First-principles data

| Formula | Space group | Theory | Result |
|---|---|---|---|
| Ag$_3$AlGe$_2$ | P3 | DFT (r2SCAN) | mass density 7.27 g/cm^3; ΔE vs. competing phases 90 meV atom⁻¹; E$_{coh}$ 3.28 eV per atom; Fermi-level density of states 0.18 per eV per atom |
| Ca$_2$SiO$_4$ (110) | Fd$\bar{3}$m | DFT (r2SCAN) | specific surface energy 0.39 J/m^2 |
| Fe$_3$Ni$_3$Sb$_4$ | C2/m | r²SCAN+rVV10 | ΔE$_f$ -0.15 eV per atom |
| BiB2Se6 | P2/c | r²SCAN+rVV10 | magnetization M 0.00 μB/atom |
| YPtTiTe5 | P4/nmm | r²SCAN+rVV10 | V/N 26.4 Å^3/atom |
| Dy$_2$PdGeO$_6$ | P2$_1$/c | DFT (r2SCAN) | V/N 13.3 Å^3/atom |
| AlNbIrTe$_5$ | C2/m | r²SCAN+rVV10 | ΔE$_f$ -0.33 eV per atom |
| Co$_4$Ni$_7$PdH | P4/mmm | DFT (r2SCAN) | V/N 10.3 Å^3/atom |